Calculated properties

crystal & symmetry & case & method & remark & result \\
\hline
Al1 C1 Ti2 & #166 & neutral aluminum-on-titanium antisite (Al$_\text{Ti}$), 28-atom simulation cell & r²SCAN & - & D(E) averaged from about 0.4 eV below to about 0.4 eV above E$_F$ 0.400 states/eV per atom \\
Al5 Cu1 Ta2 & #123 & neutral copper monovacancy (V$_\text{Cu}$), 32-atom simulation cell & GAM & - & D(E) averaged from about 0.4 eV below to about 0.4 eV above E$_F$ 0.525 states/eV per atom \\
FePt3 & P4/mmm & W substituting for Pt (site 2 of 2), 1 in 24 & PBEsol & - & D(E) averaged from about 0.4 eV below to about 0.4 eV above E$_F$ 0.878 states/eV per atom; electron spin polarization in an energy window around E$_F$ 1.60 %; M$_{tot}$ per cell 1.498 Bohr magnetons; highest spin magnetic moment among all atomic sites 3.267 Bohr magnetons \\
TiAl3-type VPd$_3$ & - & tungsten replacing vanadium (W$_\text{V}$), 1 in every 8 substituted & HSEsol & doubtful: the cell isn't fully relaxed & D(E) averaged from about 0.4 eV below to about 0.4 eV above E$_F$ 0.431 states/eV per atom; electron spin polarization in an energy window around E$_F$ 6.93 %; M$_{tot}$ per cell 13.62 Bohr magnetons; highest spin magnetic moment among all atomic sites 2.080 Bohr magnetons \\
Fe2 Ni3 Pt4 & #12 & neutral iron-on-nickel antisite (Fe$_\text{Ni}$) (next to 4 Fe and 8 Pt), 36-atom simulation cell & r²SCAN+rVV10 & - & D(E) averaged from about 0.4 eV below to about 0.4 eV above E$_F$ 0.741 states/eV per atom; electron spin polarization in an energy window around E$_F$ -60.06 %; M$_{tot}$ per cell 43.54 Bohr magnetons; highest spin magnetic moment among all atomic sites 3.380 Bohr magnetons \\
Ag1 In2 Mg9 & #123 & - & r²SCAN+rVV10 & - & D(E) averaged from about 0.4 eV below to about 0.4 eV above E$_F$ 0.383 states/eV per atom \\
A15 niobium-germanium & - & iron replacing germanium (Fe$_\text{Ge}$), 1 in every 8 substituted & r²SCAN & - & D(E) averaged from about 0.4 eV below to about 0.4 eV above E$_F$ 0.958 states/eV per atom \\
Ca2 Pt4 Sn3 Zn1 & #115 & neutral platinum monovacancy (V$_\text{Pt}$) (site 2 of 3), 30-atom simulation cell & r²SCAN & - & D(E) averaged from about 0.4 eV below to about 0.4 eV above E$_F$ 0.444 states/eV per atom \\
B2 Fe3 U1 & #191 & - & HSE06 & - & D(E) averaged from about 0.4 eV below to about 0.4 eV above E$_F$ 0.239 states/eV per atom \\
Sr3Mg9Zn2 & Immm & neutral Mg-on-Zn antisite, 42-atom cell & AM05 & - & D(E) averaged from about 0.4 eV below to about 0.4 eV above E$_F$ 0.606 states/eV per atom \\
Cu2 Ni3 Ti1 & #44 & - & PBEsol & - & D(E) averaged from about 0.4 eV below to about 0.4 eV above E$_F$ 0.745 states/eV per atom; VRH shear modulus G 86.76 GPa; E$_{Hill}$ 226.5 GPa; largest normal-mode wavenumber at the simulation cell's Brillouin-zone center 447.0 cm^-1; enthalpy of mixing ΔH$_{mix}$ from the F$\bar{4}$3m end members TiCu$_5$ and TiNi$_5$ 3.048 meV per atom; isotropic Poisson ratio (VRH) 0.305 \\
alpha-tin & #227 & substitutional lutetium impurity (Lu$_\text{Sn}$), 12.5% Lu substitution & PBEsol & - & D(E) averaged from about 0.4 eV below to about 0.4 eV above E$_F$ 0.662 states/eV per atom \\
1T-palladium diselenide & - & neutral palladium monovacancy (V$_\text{Pd}$), 27-atom simulation cell & rVV10 & - & D(E) averaged from about 0.4 eV below to about 0.4 eV above E$_F$ 0.508 states/eV per atom \\
Nb1 Pt1 S4 Se2 Ta1 & #8 & - & r²SCAN+D3(BJ) & - & D(E) averaged from about 0.4 eV below to about 0.4 eV above E$_F$ 0.147 states/eV per atom; VRH shear modulus G 26.48 GPa; E$_{Hill}$ 66.80 GPa; enthalpy of mixing ΔH$_{mix}$ from the C2/m end members PtNb$_2$S$_4$Se$_2$ and PtTa$_2$S$_4$Se$_2$ -0.231 meV per atom; isotropic Poisson ratio (VRH) 0.261 \\
Ce1 Ni2 Si2 & #139 & - & r²SCAN+rVV10 & - & D(E) averaged from about 0.4 eV below to about 0.4 eV above E$_F$ 1.311 states/eV per atom \\
B3 C2 Hf15 N10 & #12 & close dopant pair & HSE12s & - & D(E) averaged from about 0.4 eV below to about 0.4 eV above E$_F$ 0.182 states/eV per atom \\
C3 Cr2 Y2 & #12 & phosphorus replacing carbon (P$_\text{C}$) (3-fold site), 1 in every 12 substituted & AM05 & - & D(E) averaged from about 0.4 eV below to about 0.4 eV above E$_F$ 0.639 states/eV per atom \\
Cr1 Pt3 & #139 & nickel replacing platinum (Ni$_\text{Pt}$) (site 1 of 2), 1 in every 24 substituted & r²SCAN & doubtful & D(E) averaged from about 0.4 eV below to about 0.4 eV above E$_F$ 0.973 states/eV per atom; electron spin polarization in an energy window around E$_F$ -4.24 %; M$_{tot}$ per cell 0.450 Bohr magnetons; highest spin magnetic moment among all atomic sites 3.237 Bohr magnetons \\
Nb5TiC6 & C2/m & - & PBEsol & - & D(E) averaged from about 0.4 eV below to about 0.4 eV above E$_F$ 0.335 states/eV per atom \\
YCuSi & P63/mmc & - & LDA & - & D(E) averaged from about 0.4 eV below to about 0.4 eV above E$_F$ 0.485 states/eV per atom \\
As1 La6 P2 Te3 & #2 & neutral tellurium monovacancy (V$_\text{Te}$) (site 1 of 2), 36-atom simulation cell & r²SCAN+SOC & - & D(E) averaged from about 0.4 eV below to about 0.4 eV above E$_F$ 0.479 states/eV per atom \\
Al1 Mg3 Zn8 & #160 & gallium replacing aluminum (Ga$_\text{Al}$), 1 in every 4 substituted & r²SCAN+SOC & doubtful & D(E) averaged from about 0.4 eV below to about 0.4 eV above E$_F$ 0.247 states/eV per atom \\
ZrTa2C3 & Immm & - & r²SCAN & - & D(E) averaged from about 0.4 eV below to about 0.4 eV above E$_F$ 0.267 states/eV per atom \\
Cr2 Ir1 & #227 & copper replacing chromium (Cu$_\text{Cr}$), 1 in every 16 substituted & HSE06 & - & D(E) averaged from about 0.4 eV below to about 0.4 eV above E$_F$ 0.500 states/eV per atom \\
BaMgAuZn & R3m & neutral Mg vacancy, 32-atom cell & PBEsol & - & D(E) averaged from about 0.4 eV below to about 0.4 eV above E$_F$ 0.583 states/eV per atom \\
Ag1 Cs1 F3 & #65 & neutral cesium monovacancy (V$_\text{Cs}$), 30-atom simulation cell & r²SCAN+SOC & - & D(E) averaged from about 0.4 eV below to about 0.4 eV above E$_F$ 0.246 states/eV per atom \\
Cu1 Ir1 Zn6 & #25 & neutral copper monovacancy (V$_\text{Cu}$), 32-atom simulation cell & r²SCAN & - & D(E) averaged from about 0.4 eV below to about 0.4 eV above E$_F$ 0.296 states/eV per atom \\
Ga1 Mg6 Zn1 & #139 & - & HSE06 & doubtful & D(E) averaged from about 0.4 eV below to about 0.4 eV above E$_F$ 0.331 states/eV per atom \\
Au3 Pd4 Ti1 & #139 & neutral hydrogen interstitial (H$_\text{i}$), 32-atom simulation cell & HSE03 & - & D(E) averaged from about 0.4 eV below to about 0.4 eV above E$_F$ 0.386 states/eV per atom \\
Au12 In1 Mg3 & #123 & neutral magnesium monovacancy (V$_\text{Mg}$) (site 2 of 2), 32-atom simulation cell & r²SCAN+rVV10 & - & D(E) averaged from about 0.4 eV below to about 0.4 eV above E$_F$ 0.297 states/eV per atom \\
Ir1 Ru1 Y4 & #15 & neutral yttrium monovacancy (V$_\text{Y}$) (4-fold site), 24-atom simulation cell & HSE06 & - & D(E) averaged from about 0.4 eV below to about 0.4 eV above E$_F$ 0.556 states/eV per atom \\
CoNi2AgAl4 & P4/mmm & neutral Co vacancy, 32-atom cell & r²SCAN+rVV10 & - & D(E) averaged from about 0.4 eV below to about 0.4 eV above E$_F$ 0.340 states/eV per atom; electron spin polarization in an energy window around E$_F$ -8.43 %; highest spin magnetic moment among all atomic sites 0.969 Bohr magnetons \\